First-principles data

We ran r2SCAN+U on SrZnFe(PO₄)₂ in P1̄, No. 2 and found that its modulus of rigidity is 41 GPa and its E is 106 GPa.
When TaNiB₂ in Pnma, No. 62 is calculated with r²SCAN, the modulus of rigidity is 197 GPa and the E is 486 GPa.
When HfZr2N4 in Pnma is calculated with r²SCAN, the modulus of rigidity is 127 GPa and the E is 321 GPa.
We ran r²SCAN on SmScO3 in Pnma and found that its modulus of rigidity is 89 GPa and its E is 230 GPa.
When Sr5TaN5 in Pbcm is calculated with r²SCAN, the modulus of rigidity is 38 GPa and the E is 98 GPa.
We ran r2SCAN+rVV10 on Nb₂Se in P4/nmm, No. 129 and found that its modulus of rigidity is 47 GPa and its E is 118 GPa.
In experiments on Ti (P63/mmc), the shear modulus is 45.6 GPa (α (hcp), 293 K) and the Young's modulus is 116 GPa (α, hcp, annealed). When alpha-Ti in P6₃/mmc, No. 194 is calculated with r²SCAN, the modulus of rigidity is 54 GPa and the E is 140 GPa.
We ran r2SCAN+U+rVV10 on Fe₇Ti₅O₁₈ in P1, No. 1 and found that its modulus of rigidity is 63 GPa and its E is 171 GPa.
We ran r2SCAN+rVV10 on CuAlTeS in Cc and found that its modulus of rigidity is 32 GPa and its E is 84 GPa.
We ran r²SCAN on Bi₂₄Sb₂O₄₁ in P222, No. 16 and found that its modulus of rigidity is 29 GPa and its E is 75 GPa.
When Sr₂Cd₆In in Cmcm, No. 63 is calculated with r²SCAN, the modulus of rigidity is 17 GPa and the E is 46 GPa.
We ran r2SCAN+rVV10 on AgMgInSe3 in Cm and found that its modulus of rigidity is 13 GPa and its E is 37 GPa.
When MnPd₄ in I4/m, No. 87 is calculated with r²SCAN, the modulus of rigidity is 53 GPa and the E is 144 GPa.
When MgFe₃Cr₈O₁₆ in P4̄m2, No. 115 is calculated with r2SCAN+U, the modulus of rigidity is 70 GPa and the E is 187 GPa.
We ran r²SCAN on Th₂Fe₁₇ in R3̄m, No. 166 and found that its modulus of rigidity is 57 GPa and its E is 149 GPa.
We ran r²SCAN on MgAlO(BO₃) in Ccc2, No. 37 and found that its modulus of rigidity is 40 GPa and its E is 105 GPa.
We ran r2SCAN+U on LaBi3Ni4O12 in P1 and found that its modulus of rigidity is 64 GPa and its E is 167 GPa.
When Sr₄SnO₆ in R3̄c, No. 167 is calculated with r²SCAN, the modulus of rigidity is 53 GPa and the E is 134 GPa.
When Y6Co2In in Immm is calculated with r²SCAN, the modulus of rigidity is 30 GPa and the E is 77 GPa.
When Sc₂Ni in Fd3̄m, No. 227 is calculated with r²SCAN, the modulus of rigidity is 31 GPa and the E is 83 GPa.
We ran r²SCAN on CuMg₂GaS₄ in Pmn2₁, No. 31 and found that its modulus of rigidity is 26 GPa and its E is 69 GPa.
We ran r²SCAN on Ba₃Al₅ in P6₃/mmc, No. 194 and found that its modulus of rigidity is 23 GPa and its E is 57 GPa.
We ran r2SCAN+rVV10 on Na₂Tl₃Bi in C2/m, No. 12 and found that its modulus of rigidity is 12 GPa and its E is 31 GPa.
We ran r2SCAN+rVV10 on ordered Ta₁.₅Nb₀.₅Se in P4mm, No. 99 and found that its modulus of rigidity is 51 GPa and its E is 128 GPa.